* OZn, Na-on-Zn substitution complexed with an Ag-on-Zn substitution: HSE06 (remark: a level of Na_Zn may be missing) complex binding energy (E_F at the VBM, energy cost of separating the pair) 0.58 eV, complex binding energy (E_F at midgap, energy cost of separating the pair) 0.08 eV, complex binding energy (E_F at the CBM, energy cost of separating the pair) -0.49 eV, complex binding energy (neutral pair from neutral constituents, energy cost of separating the pair) 0.86 eV
* CeP₂S₇Tl₂ (P2₁/c, monoclinic), (102̄) surface plane, top layer Tl, then S: r2SCAN+rVV10 Ce magnetic moment (topmost sites, within atomic spheres) 0.98 μB